Crystal, Space group, System, Theory, Remark, Result
"hydroxylated monoclinic ZrO2(-111), with 4.5 bridging OH per nm²", -, "F atom (bonded to B, and to Zr of the surface; accepting an H bond from O; one of 2 alike) of intact adsorbed BF3, coverage 0.75 per nm²", r2SCAN+rVV10, a bond of the surface opens, F–B bond length 1.45 Å; bond length between adsorbate F and surface Zr 2.47 Å; H···A distance as acceptor A in O–H···A 2.13 Å; vertical distance above the highest heavy atom of the adsorbate-free surface 0.5 Å
P at the Σ19 (331) symmetric tilt boundary about the [1-10] axis in fcc Cu, -, "on the most open Cu site of the GB, 1 solute/1.11 nm²", DFT-r2SCAN, this method missed its lab check, impurity segregation energy with respect to the substitutional position in bulk Cu (negative = attractive) -0.41 eV
a Ge vacancy near the interface of SiO2 on Si0.5Ge0.5(001) strained to Si, -, "4.9 Å into the Si0.5Ge0.5 from interface 2, at a site bonded to 2 Ge + 2 Si, Fermi level at the VBM of Si0.5Ge0.5, against Ge", HISS, one site in one model; not checked against measurements, defect formation energy in charge state 0 3.93 eV; defect formation energy in charge state -3 6.61 eV
amorphous ternary oxide containing indium and gallium in a mole ratio of 1 to 2, -, "O atom (neighbours Ga at 1.82 Å (which has 4 O), Ga at 1.85 Å (4 O), In at 2.16 Å (6 O); 3.89 Å from the defect) at an O vacancy (charge +2; the missing O was bonded to 1 In and 2 Ga; nearest metals Ga at 2.1 Å, Ga at 2.2 Å, In at 2.9 Å, In at 3.3 Å and Ga at 3.4 Å), 1 eV broadening, energies calibrated against the measured ZnO peak", LAK with a full core hole on r2SCAN geometries, not checked against measurements; a learned potential made the glass, "oxygen K-edge photoabsorption cross section at peak 1 of 4 1.23 Mb; absolute height of the 2nd of 4 peaks in the oxygen K-edge absorption spectrum 0.83 Mb; O K-edge NEXAFS cross section at the 3rd of 4 maxima 0.76 Mb; O K-edge NEXAFS peak height (absolute cross section, 4th of 4 peaks) 0.77 Mb"
Si2H6* dissociation to 2 SiH3* on Ru(10-15) pre-covered with 8.9 O atoms/nm², -, surface cell area 1.35 nm², RPBE//rev-vdW-DF2, "it may split as it lands; the layer rearranges into a higher form than its reference, and a lower one may exist; the search may have missed a lower arrangement of the layer", activation energy (Ea) relative to the adsorbed reactant state 0.51 eV
amorphous ternary oxide containing indium and gallium in a mole ratio of 3 to 1, -, "In atom (bonded to 6 O and 1 H; to 6 O without the defect; 2.43 Å from the defect) at interstitial H (charge -1; as H on metal; nearest metals In at 2.0 Å, In at 2.1 Å, In at 2.1 Å, In at 2.4 Å and In at 4.0 Å)", LAK on r2SCAN geometries, "such values missed their lab check, which had only other elements; a learned potential made the glass; usually not the lowest form at this charge", ¹¹⁵In NMR quadrupolar coupling parameter C_Q -206 MHz
Si4O5N2 glass, -, "one H2O molecule, at one cell's bottleneck, in a ring of 7 Si, 3 N and 4 O atoms, centred 2.07 Å from the nearest atom of the undisturbed glass, closest contact H to O 1.73 Å", r2SCAN on r2SCAN+rVV10 geometries, "not checked against measurements; a learned potential made the glass; for the intact gas, which may also react with the glass; a lower path may be missing", Ea for permeation (highest transition state on the easiest route through the glass vs. the free gas) 1.17 eV; migration energy Em (deepest site to the peak of the lowest-barrier path across the glass) 1.66 eV
a-InGaZnO4 (cooling rate 270 K/ps), -, "O atom (of a hydroxyl; neighbours Zn at 2.06 Å (which has 4 O), In at 2.11 Å (5 O), Zn at 2.26 Å (5 O); H at 0.978 Å; 0.98 Å from the defect) at interstitial H (charge +1; as a hydroxyl; nearest metals Zn at 2.2 Å, Ga at 2.4 Å, Zn at 2.6 Å, Zn at 2.7 Å and In at 2.7 Å), 1 eV broadening, energies calibrated against the measured ZnO peak", r2SCAN with a full core hole, not checked against measurements; a learned potential made the glass, O K-edge XANES peak cross-section (only peak) 1.12 Mb
interstitial oxygen near the interface between amorphous HfO2 and the underlying amorphous InGaZn4O7, -, "distance to interface 2 = 1.0 Å, in a-InGaZn4O7, CN(O) = 2 at q = +2, CN(Hf) = 2 and CN(Zn) = 1 at q = -2", DFT-HSE06, one site in one model; its depth differs with its charge, "total spin magnetization in charge state -2 0.00 μ_B; shortest bond length of the O atom, to Zn, charge state -2 1.943 Å; Q(O) from IAO analysis, charge state -2 -0.87 e"
bare monoclinic HfO2(001), -, "surface Hf atom (bonded to 4 O and 2 H; 0.8 Å below the adsorbate-free surface's top heavy atom) beside reacted Si2H6 (split into H5Si2 (on Hf and O) and H (on Hf)), coverage 0.95 per nm²", r2SCAN ΔSCF on r2SCAN+rVV10 geometries, "its lab check passed, but had no case like this; the surface is metastable, as it has a lower form; its calibration, in a metal, may not carry over; other products may be lower; less sure for a transition metal in a compound", "Hf 4f7/2 BE (vs. E_vac of the adsorbate-free surface, one-point calibration to experiment) 21.94 eV"
gaseous Mo(NtBu)2, -, name: bis(tert-butylimido)molybdenum, G0W0@ωB97X-D3(BJ)//ωB97X-D3(BJ), not checked against measurements; a ground state's spin is unsure, "BE of occupied level 19 (levels counted from the highest, degeneracies grouped) 22.4 eV; BE of occupied level 20 (levels counted from the highest, degeneracies grouped) 26.3 eV"
zinc-blende GaP, F-43m, "As on Ga's site, in its lowest form at each charge", DFT-HSE06, not checked against measurements, "defect level E(+1/0) − Ev, hydrostatic strain with ΔV/V₀ = -1.5% 1.178 eV; defect level E(+1/0) − Ev, hydrostatic strain with ΔV/V₀ = +1.5% 1.131 eV; CTL (+1/0) referenced to the valence band edge, -2% in-plane biaxial strain on (001) 1.097 eV; CTL (+1/0) referenced to the valence band edge, +2% in-plane biaxial strain on (001) 0.973 eV; (+1/0) charge transition level above the VBM at -1% strain under uniaxial stress along [110] 1.096 eV; (+1/0) charge transition level above the VBM at +1% strain under uniaxial stress along [110] 1.103 eV"
bixbyite indium oxide, -, "substitutional F on the O site neighboring an In-site vacancy (F_O–V_In), 6-coordinate In site, mean In–O bond length 2.19 Å, spin-only moments 1 μB (charge +1) and 0 μB (charge 0)", HISS, one charge is never the lowest (negative U); the host also self-traps holes; such values missed their lab check, emission linewidth at 0 K for hole capture by the 0 charge state 0.55 eV
MoO2Cl2(a) → MoOCl2(a) + O(a) on Si-terminated t-MoSi2(112) predosed to a coverage of 4.8 Cl atoms/nm², -, surface cell area 1.24 nm², harmonic transition-state theory on RPBE//rev-vdW-DF2, "the surface itself rearranges; the layer rearranges into a higher form than its reference, and a lower one may exist; the saddle has no imaginary mode on a rigid slab; may be too fast, as any rise to the separated fragments isn't counted; the reactant is unbound in this method, so this means little", log₁₀ of the forward rate constant kf (s⁻¹) at 200 °C 9.0; log₁₀ of the forward rate constant kf (s⁻¹) at 300 °C 9.7; log₁₀ of the forward rate constant kf (s⁻¹) at 400 °C 10.1
silylation channel of the gas-phase Co(CH2CHCH2)(CO)3 + Si2Cl6 reaction leading to Co(SiCl3)(CO)3 + SiCl3CH2CHCH2, -, -, ωB97X-D3(BJ), -, first reactant's reacting Co–C bond length 1.99 Å; Mayer bond order of the reacting Co-C bond in the first reactant 1.93; Hirshfeld partial charge on the Co atom of the first reactant -0.02 e; d(Si–Si) of the reacting bond in the second reactant 2.31 Å; MBO of the reacting Si–Si bond in reactant 2 0.90; Hirshfeld charge q(Si) at the reaction centre of the second reactant 0.24 e
gaseous InMe2(NCO), -, name: (isocyanato)dimethylindium, G0W0@ωB97X-D3(BJ)//ωB97X-D3(BJ), not checked against measurements, "BE of occupied level 8 (levels counted from the highest, degeneracies grouped) 16.7 eV; BE of occupied level 9 (levels counted from the highest, degeneracies grouped) 22.2 eV; BE of occupied level 10 (levels counted from the highest, degeneracies grouped) 22.2 eV; BE of occupied level 11 (levels counted from the highest, degeneracies grouped) 24.8 eV; BE of occupied level 12 (levels counted from the highest, degeneracies grouped) 27.6 eV; BE of occupied level 13 (levels counted from the highest, degeneracies grouped) 32.7 eV"
near-interface regular Ge-Ge bond in GeO2 on Ge(001), -, "1.1 Å into the Ge from interface 1, total charge 0, reaction: Ge-Ge + HCl → Ge-Cl + H-Ge", r2SCAN+rVV10 + transition-state theory with a kT/h prefactor, one path at one site in one model; may include a change elsewhere in the stack; an end point may not be fully relaxed; not checked against measurements, log10 of the forward rate constant (s⁻¹) from the ZPE-corrected barrier at 125 °C -8.9; log10 of the forward rate constant (s⁻¹) from the ZPE-corrected barrier at 400 °C 0.2
Ga vacancy (V_Ga) near the heterojunction of pseudomorphic Al0.25Ga0.75N with GaN(0001), -, "1.6 Å deep in GaN from interface 2, the N-polar (000-1) face of GaN in contact with Al0.25Ga0.75N, 4-fold N coordinated", HISS, one site in one model; a metastable level in HSE06; the defect moves or rebonds away from this site; a broken-symmetry spin state; the same calculation in HSE06 missed its lab check, (+2/+1) charge transition level above the VBM of GaN 0.25 eV
"ordinary-density a-SiO2 from a bond-switching model, with one extra Rh atom", -, EF at midgap, DFT-r2SCAN, not checked against measurements; the glass is a bond-switching model, thermodynamically stable charge state 1 e
rhombohedral BaTiO3, R3m, "Ta on Ba's site, in the growth that favours it most, with chemical potentials relative to the elements of -0.69 eV for Ta and -2.32 eV for Ba", r2SCAN with HSE06 band edges, not checked against measurements, formation energy at the VBM for charge state +3 -6.75 eV; midgap formation energy -0.81 eV
the reaction Hf(NH2)(HF)F2* → Hf(NH2)F2* + HF* on Hf/N-terminated HfN(100), -, -, harmonic transition-state theory on r2SCAN+rVV10//rev-vdW-DF2, the same calculation in rev-vdW-DF2 missed its lab check on barriers; freeing the products takes more than this barrier; a reactant or product has no intact minimum, log₁₀ of the forward rate constant kf (s⁻¹) at 200 °C 12.1; log₁₀ of the forward rate constant kf (s⁻¹) at 300 °C 12.2; log₁₀ of the forward rate constant kf (s⁻¹) at 400 °C 12.3
zinc-blende ZnS, F-43m, Sr on Zn's site, DFT-r2SCAN, this charge state isn't settled, "nearest-neighbour Sr–S distance, charge state +1 2.71 Å; Sr dopant offset from the lattice site at q = +1 0.80 Å"
the reaction MoO2(acac)2* → MoO2(CH3C(O)CHC(CH2)O)(acac)* + H* on Mo(321) precovered with 16.2 B per nm², -, "1.67 nm² cell, acac: acetylacetonate", RPBE//rev-vdW-DF2, the clean surface was searched harder than the layer; it binds differently on the clean surface, difference in gas-referenced transition-state energy between the covered and clean surfaces (covered − clean) 2.88 eV
vanadium nitride (VN), P-6m2, "Ti impurity, chemical potentials bounded by the elemental phases or spontaneous vacancy formation, competing compounds not considered", optB86b-vdW on r2SCAN geometries, the same calculation in r2SCAN missed its lab check, "activation energy for V-vacancy-mediated diffusion at equilibrium under V-rich conditions, referenced to the most stable site 6.96 eV; equilibrium activation energy Q for diffusion via V vacancies in the N-rich limit, measured from its lowest-energy site 4.23 eV"
hexagonal lanthanum oxide, P-3m1, "substitutional Cu on the La site (Cu_La), charge +2, spin 1, about C1 symmetry, nucleus: La with 7 O at 2.29 to 2.70 Å, 2.69 Å from the atom with the most spin", DD-PBE0 on HSE06 geometries, "a lower, rearranged state exists", site spin magnetisation (Voronoi-cell integration) 0.012 electrons
the gas-phase dissociative ionization e⁻ + PtCp(OH) → Pt(OH)⁺ + Cp + 2 e⁻, -, -, CCSD(T)//ωB97X-D3(BJ), not checked against measurements, 0 K thermochemical threshold energy 12.93 eV
COH* → CO* + H* on Rh(100), -, -, harmonic transition-state theory on rev-vdW-DF2, this method missed its lab check on barriers, "log₁₀ of the forward rate constant kf (s⁻¹) at 200 °C 3.9; log₁₀ of the forward rate constant kf (s⁻¹) at 300 °C 5.4; log₁₀ of the forward rate constant kf (s⁻¹) at 400 °C 6.4; log10(k_rev/s⁻¹) at 300 °C, per site at unit coverages -1.0"
single Mo atom on freestanding 1H-MoTe2 monolayer with one Te vacancy in the top Te layer, -, -, r2SCAN+rVV10, not checked against measurements; assumes that the spin changes freely; leaving the opening costs more, "penetration barrier from above, relative to the landing site 2.28 eV; bottom-to-top penetration barrier (Eb) from the as-landed adsorbed state 2.28 eV"
gaseous InMe3(C2H4), -, name: (ethylene)trimethylindium, G0W0@ωB97X-D3(BJ)//ωB97X-D3(BJ), not checked against measurements, "BE of occupied level 2 (levels counted from the highest, degeneracies grouped) 10.8 eV; BE of occupied level 3 (levels counted from the highest, degeneracies grouped) 13.3 eV; BE of occupied level 4 (levels counted from the highest, degeneracies grouped) 13.3 eV; BE of occupied level 5 (levels counted from the highest, degeneracies grouped) 13.8 eV; BE of occupied level 6 (levels counted from the highest, degeneracies grouped) 15.5 eV; BE of occupied level 7 (levels counted from the highest, degeneracies grouped) 17.0 eV"
"Si(111), with one Cl on each top Si atom", -, "etch step (*Si)SiCl3 → *SiCl + SiCl2(g) (SiCl2 leaving; once the site has reacted with 2 HCl), 1.15 nm² cell", rev-vdW-DF2//r2SCAN+rVV10, r2SCAN+rVV10 missed its lab check on barriers; includes the strain of a crowded layer; its electronic state is in doubt, reverse activation energy from the adsorbed products 0.44 eV
gas-phase protolysis Ta((CH3)3CN)(N(CH3)2)3 + HI → Ta((CH3)3CN)(N(CH3)2)2I + HN(CH3)2, -, -, collision theory for hard spheres 5 Å across, "not checked against measurements; no saddle was found, and the real rate may be far lower", log10 of the upper-bound bimolecular rate constant in cm³/(molecule·s) at 100 °C (high-pressure limit) -9.6; log10 of the upper-bound bimolecular rate constant in cm³/(molecule·s) at 200 °C (high-pressure limit) -9.6; log10 of the upper-bound bimolecular rate constant in cm³/(molecule·s) at 300 °C (high-pressure limit) -9.6; log10 of the upper-bound bimolecular rate constant in cm³/(molecule·s) at 400 °C (high-pressure limit) -9.5
amorphous Ga-Zn oxide (Ga:Zn = 5:1), -, "Ga atom (bonded to 5 O; to 4 O without the defect; 3.50 Å from the defect) at an O vacancy holding one H (charge -1; as H on metal; the missing O was bonded to 2 Ga and 1 Zn; nearest metals Ga at 1.4 Å, Ga at 1.8 Å, Zn at 2.8 Å, Ga at 3.2 Å and Ga at 3.3 Å)", LAK on r2SCAN geometries, such values missed their lab check; a learned potential made the glass; metals trap two of the electrons, gallium-71 quadrupolar coupling C_Q 13.0 MHz